When Nd₂Ni₂GeSi in P6̄m2, #187 is calculated with r2SCAN+SOC, the net magnetization is 1.2 Bohr magnetons per atom.